Simulation summary

triclinic H3BO3 by r2SCAN+rVV10 -> electron density of states mass 0.57 m_e, effective density of conduction states at 300 K 1.1e+19 per cm³, distance to the next conduction band 2.21 eV, hole mass 9.8 m_e, hole density of states mass 17 m_e, effective density of valence states at 300 K 1.7e+21 per cm³
Cs2Re2S5 in R-3c by r2SCAN+rVV10 -> electron density of states mass 4.5 m_e, effective density of conduction states at 300 K 2.4e+20 per cm³, distance to the next conduction band 0.00 eV, hole density of states mass 18 m_e, effective density of valence states at 300 K 1.9e+21 per cm³, distance to the next valence band 0.00 eV
Ti5V(PO4)6 in P1 by r2SCAN+U -> electron density of states mass 21 m_e, effective density of conduction states at 300 K 2.4e+21 per cm³, distance to the next conduction band of its spin 0.02 eV, hole density of states mass 16 m_e, effective density of valence states at 300 K 1.6e+21 per cm³, distance to the next valence band of its spin 0.31 eV
SrCoSeO6 in C2, #5 by r2SCAN+U -> electron density of states mass 5.8 m_e, effective density of conduction states at 300 K 3.5e+20 per cm³, distance to the next conduction band of its spin 0.79 eV, distance to the conduction bottom of the other spin 0.32 eV, hole mass 3.6 m_e, hole density of states mass 2.1 m_e
PbFe2I8 in C2/m by r2SCAN+U+rVV10 -> electron density of states mass 8.3 m_e, effective density of conduction states at 300 K 6e+20 per cm³, distance to the next conduction band of its spin 0.00 eV, hole mass 3.1 m_e, hole density of states mass 5.2 m_e, effective density of valence states at 300 K 3e+20 per cm³
Ba2SrWO6 in P21/c by DFT (r2SCAN) -> electron density of states mass 1.1 m_e, effective density of conduction states at 300 K 3e+19 per cm³, distance to the next conduction band 0.00 eV, hole mass 5.4 m_e, hole density of states mass 7.0 m_e, effective density of valence states at 300 K 4.7e+20 per cm³
Dy3NS3 in Pnma by DFT (r2SCAN) -> electron density of states mass 0.63 m_e, effective density of conduction states at 300 K 1.3e+19 per cm³, distance to the next conduction band 0.28 eV, hole mass 1.4 m_e, hole density of states mass 1.8 m_e, effective density of valence states at 300 K 6.3e+19 per cm³
Sr4O3F2 in C2/m, #12 by DFT (r2SCAN) -> electron density of states mass 0.53 m_e, effective density of conduction states at 300 K 9.7e+18 per cm³, distance to the next conduction band 1.48 eV, hole mass 4.3 m_e, hole density of states mass 8.2 m_e, effective density of valence states at 300 K 5.9e+20 per cm³
HgZnSe2 in P-4m2 by r2SCAN+rVV10 -> electron density of states mass 0.048 m_e, effective density of conduction states at 300 K 2.7e+17 per cm³, distance to the next conduction band 3.00 eV, hole mass 0.54 m_e, hole density of states mass 1.1 m_e, effective density of valence states at 300 K 2.8e+19 per cm³
PbFCl-type BaHCl by DFT (r2SCAN) -> electron density of states mass 0.57 m_e, effective density of conduction states at 300 K 1.1e+19 per cm³, distance to the next conduction band 1.10 eV, hole mass 1.9 m_e, hole density of states mass 4.2 m_e, effective density of valence states at 300 K 2.2e+20 per cm³
BaCaF4 in P4/mmm, #123 by DFT (r2SCAN) -> electron density of states mass 0.68 m_e, effective density of conduction states at 300 K 1.4e+19 per cm³, distance to the next conduction band 1.63 eV, hole mass 2.9 m_e, hole density of states mass 8.6 m_e, effective density of valence states at 300 K 6.3e+20 per cm³
NiCr3O6 in R3, #146 by r2SCAN+U -> electron density of states mass 5.9 m_e, effective density of conduction states at 300 K 3.6e+20 per cm³, distance to the next conduction band of its spin 2.46 eV, hole mass 16 m_e, hole density of states mass 24 m_e, effective density of valence states at 300 K 3e+21 per cm³
C44H32 in P-1, #2 by r2SCAN+rVV10 -> electron density of states mass 2.4 m_e, effective density of conduction states at 300 K 9.4e+19 per cm³, distance to the next conduction band 0.70 eV, hole mass 1.7 m_e, hole density of states mass 4.0 m_e, effective density of valence states at 300 K 2e+20 per cm³
C2H10K4N2OPbSe4 in P-1, #2 by r2SCAN+rVV10 -> electron density of states mass 1.5 m_e, effective density of conduction states at 300 K 4.8e+19 per cm³, distance to the next conduction band 0.21 eV, hole mass 4.7 m_e, hole density of states mass 7.7 m_e, effective density of valence states at 300 K 5.4e+20 per cm³
C17H15BF2N2O2 in P-1, #2 by r2SCAN+rVV10 -> electron density of states mass 14 m_e, effective density of conduction states at 300 K 1.3e+21 per cm³, distance to the next conduction band 0.00 eV, hole mass 28 m_e, hole density of states mass 13 m_e, effective density of valence states at 300 K 1.2e+21 per cm³
Cs2MnF4 in I4/mmm, #139 by r2SCAN+U -> electron density of states mass 0.45 m_e, effective density of conduction states at 300 K 7.5e+18 per cm³, distance to the next conduction band of its spin 0.82 eV, hole mass 34 m_e, hole density of states mass 19 m_e, effective density of valence states at 300 K 2e+21 per cm³